DFT results

At the DFT-r2SCAN level, hexagonal SrAlSi in P6_3/mmc, No. 194 shows a Fermi-level DOS projected onto Sr 4d orbitals (per eV per Sr atom) of 0.63, a Fermi-level DOS projected onto Al 3p orbitals (per eV per Al atom) of 0.28 and a Fermi-level DOS projected onto Si 3p orbitals (per eV per Si atom) of 0.17.
According to DFT-r2SCAN, SrY5In3 in P63/mcm has a Fermi-level DOS projected onto Sr 4d orbitals (per eV per Sr atom) of 0.21, a Fermi-level DOS projected onto Y 4d orbitals (per eV per Y atom) of 0.61, a Fermi-level DOS projected onto In 5s orbitals (per eV per In atom) of 0.006 and a Fermi-level DOS projected onto In 5p orbitals (per eV per In atom) of 0.15.
At the DFT-r2SCAN level, orthorhombic Sc2W4Si5 in Ibam, No. 72 shows a Fermi-level DOS projected onto Sc 3d orbitals (per eV per Sc atom) of 0.35, a Fermi-level DOS projected onto W 5d orbitals (per eV per W atom) of 0.80 and a Fermi-level DOS projected onto Si 3p orbitals (per eV per Si atom) of 0.075.
According to DFT-r2SCAN, LaSc2O4 in Cmcm has a Fermi-level DOS projected onto La 5d orbitals (per eV per La atom) of 0.31, a Fermi-level DOS projected onto La 4f orbitals (per eV per La atom) of 0.15, a Fermi-level DOS projected onto Sc 3d orbitals (per eV per Sc atom) of 0.39 and a Fermi-level DOS projected onto O 2p orbitals (per eV per O atom) of 0.026.
At the DFT-r2SCAN level, hexagonal BaPd6As4 in P-6m2, No. 187 shows a Fermi-level DOS projected onto Ba 5d orbitals (per eV per Ba atom) of 0.43, a Fermi-level DOS projected onto Pd 4d orbitals (per eV per Pd atom) of 0.43, a Fermi-level DOS projected onto As 4s orbitals (per eV per As atom) of 0.072 and a Fermi-level DOS projected onto As 4p orbitals (per eV per As atom) of 0.63.
According to DFT-r2SCAN, tetragonal La2Pd4AuAs3 in P-4m2, No. 115 has a Fermi-level DOS projected onto La 5d orbitals (per eV per La atom) of 0.46, a Fermi-level DOS projected onto La 4f orbitals (per eV per La atom) of 0.10, a Fermi-level DOS projected onto Pd 4d orbitals (per eV per Pd atom) of 0.35, a Fermi-level DOS projected onto Au 5d orbitals (per eV per Au atom) of 0.090, a Fermi-level DOS projected onto As 4s orbitals (per eV per As atom) of 0.055 and a Fermi-level DOS projected onto As 4p orbitals (per eV per As atom) of 0.46.
At the DFT-r2SCAN level, orthorhombic NiPd14Cu in Amm2, No. 38 shows a Fermi-level DOS projected onto Ni 3d orbitals (per eV per Ni atom) of 0.64, a Fermi-level DOS projected onto Pd 4d orbitals (per eV per Pd atom) of 0.99 and a Fermi-level DOS projected onto Cu 3d orbitals (per eV per Cu atom) of 0.27.
According to DFT-r2SCAN, tetragonal Y5Pd4Cu in P4/mmm, No. 123 has a Fermi-level DOS projected onto Y 4d orbitals (per eV per Y atom) of 0.72, a Fermi-level DOS projected onto Pd 4d orbitals (per eV per Pd atom) of 0.19 and a Fermi-level DOS projected onto Cu 3d orbitals (per eV per Cu atom) of 0.11.
According to DFT-r2SCAN, orthorhombic Sr2Zn5Ge3 in Ibam, No. 72 has a Fermi-level DOS projected onto Sr 4d orbitals (per eV per Sr atom) of 0.28, a Fermi-level DOS projected onto Zn 3d orbitals (per eV per Zn atom) of 0.009, a Fermi-level DOS projected onto Ge 4s orbitals (per eV per Ge atom) of 0.026 and a Fermi-level DOS projected onto Ge 4p orbitals (per eV per Ge atom) of 0.31.
At the DFT-r2SCAN level, NiTa3S6 in P6322 shows a Fermi-level DOS projected onto Ni 3d orbitals (per eV per Ni atom) of 0.28, a Fermi-level DOS projected onto Ta 5d orbitals (per eV per Ta atom) of 0.53 and a Fermi-level DOS projected onto S 3p orbitals (per eV per S atom) of 0.083.
According to DFT-r2SCAN, YPdCu in P-6m2 has a Fermi-level DOS projected onto Y 4d orbitals (per eV per Y atom) of 0.87, a Fermi-level DOS projected onto Pd 4d orbitals (per eV per Pd atom) of 0.16 and a Fermi-level DOS projected onto Cu 3d orbitals (per eV per Cu atom) of 0.079.
According to r2SCAN+rVV10, La5As4Te in C2/m has a Fermi-level DOS projected onto La 5d orbitals (per eV per La atom) of 0.37, a Fermi-level DOS projected onto La 4f orbitals (per eV per La atom) of 0.047, a Fermi-level DOS projected onto As 4s orbitals (per eV per As atom) of 0.001, a Fermi-level DOS projected onto As 4p orbitals (per eV per As atom) of 0.058, a Fermi-level DOS projected onto Te 5s orbitals (per eV per Te atom) of 0.001 and a Fermi-level DOS projected onto Te 5p orbitals (per eV per Te atom) of 0.043.